First-principles data

Q: What does HSE12s give for ordered In₀.₅Ga₀.₂₅Al₀.₂₅N in #111 (-2% (001) biaxial strain)?
A: The calculated lowest direct band-gap energy E_dir is 2.063 eV.

Q: What does PBEsol give for ScMo2B6 in P6/mmm?
A: The lowest optical phonon frequency at Γ (imaginary shown as negative) is 189.1 cm^-1.